compound & symmetry & case & functional & result \\
\hline
ordered PbS$_{0.8}$Te$_{0.2}$ & #166 & under biaxial strain of -1% in the (11$\bar{2}$0) plane & DFT (PBEsol) & volume per atom 26.8 Å³/atom \\
MgZrNi2 & Amm2 & - & HSE06 hybrid DFT & calculated bandgap 0.00 eV \\
LaYSc2Sb2 & Imma & - & BEEF-vdW & N(E) within ~0.4 eV of E$_F$ 1.063 states/eV per atom; formation energy referenced to the P4/nmm phases of YScSb and LaScSb 16.90 meV atom⁻¹ \\
half-Heusler TiPtGe & - & under biaxial strain of +0.8% in the (001) plane & mBEEF & strain energy per atom 1.394 meV atom⁻¹; average in-plane stress (tensile positive) 1.745 GPa \\